Calculated properties

With B3LYP, we obtain for Sn3SiO8 in P2/m a theoretical bandgap of 3.13 eV.

Calculations on Ru2Cu in P4/mmm, No. 123 with DFT-PBEsol yield a theoretical bandgap of 0.00 eV.

With DFT-PBE, we obtain for FeTi2P2Cl2 in Cm, No. 8 (remark: doubtful) a formation enthalpy of -0.83 eV/atom.

With MACE-MPA-0 (machine-learned potential), we obtain for FePd in P63/mmc an incompressibility of 165 GPa.

With MS2, we obtain for otavite (CdCO3) in R-3c (-1.5% biaxial strain in the (10-10) plane) a theoretical smallest direct gap of 4.053 eV.

Calculations on Mn3SnN in R-3m with DFT-PBEsol yield a theoretical bandgap of 0.00 eV.

Calculations on ordered BaZr0.5Ti0.5O3 in P4mm, No. 99 with MACE-MPA-0 (machine-learned potential) yield a volume of 14.3 Å³ per atom.

Calculations on B2 cobalt monosilicide (at 1.5 GPa) with DFT-r2SCAN yield an electronic density of states near the Fermi level (within about 0.2 eV) of 0.414 states/eV per atom, a mean Fermi velocity ⟨vF⟩ of 3.153 10⁵ m/s, a spin polarization near EF of -54.97 % and a largest on-site spin moment of 0.915 Bohr magnetons.

With DFT-r2SCAN, we obtain for HfNbB4 in P6/mmm, No. 191 a ρ of 9.129 g/cm3, an average nearest-neighbor distance of 2.026 Å, a unit-cell edge length a of 3.120 Å, a c of 6.786 Å and a ⟨dNN⟩ (Hf site, 12-fold coordination) of 2.495 Å.

With r2SCAN+SOC, we obtain for NbMoPt2 in Pmm2 an electronic density of states near the Fermi level (within about 0.2 eV) of 0.489 states/eV per atom and a mean Fermi velocity ⟨vF⟩ of 5.260 10⁵ m/s.

Calculations on a two-dimensional (2D) nanosheet of HfPtS2Te2 (uniaxial strain of -0.75% parallel to the shortest primitive vector) with PET-OMat-S (machine-learned potential) yield a strain energy Es of 0.469 meV per atom and a uniaxial stress (tension positive) of -0.499 N/m.

Calculations on Mg4As2S in P4/mmm with PET-OMat-S (machine-learned potential) yield a formation enthalpy of -0.55 eV/atom.